Simulation summary

bare Ru(0001), reaction HfCp(NMe2)3 → C11H22HfN3* + H* (by C-H scission; HfCp(NMe2)3 = (cyclopentadienyl)tris(dimethylamido)hafnium) at a full inhibitor layer of (dimethylamino)dimethyl(octyl)silane (bound by SiMe2(nOct)(NMe2) → SiC12H28N* + ½ H2; 1.9 per nm²), less one molecule per cell,, 1.57 nm² cell | r²SCAN+rVV10 (remark: the reference layer relaxed to a lower form) | net Bader charge of the reacting Ru atom at the TS 0.06 e | net Bader charge of the reacting C atom at the TS 0.26 e | net Bader charge of the reacting H atom at the TS -0.10 e